[HSE06] m-hafnium(IV) oxide, Sc(Hf)-Cu(i) pair, most stable geometry for each charge state (remark: not checked against measurements): transition level above valence band (+1/0) = 2.84 eV, pressure coefficient of the transition level's height above the valence band (+1/0) = -1 meV/GPa, pressure coefficient of the transition level's depth below the conduction band (+1/0) = 1 meV/GPa
[G0W0 from r2SCAN + r2SCAN+rVV10 relaxation energies] Mg3CdTe4 in P-43m, C on Mg's site, an ordered alloy (remark: spin-orbit coupling matters here, and is left out; a charge may not be stable; an unsure finite-size correction; the host's gap may be too narrow; not converged with the cell's size; not checked against measurements): transition level above valence band (-2/-3) = 3.30 eV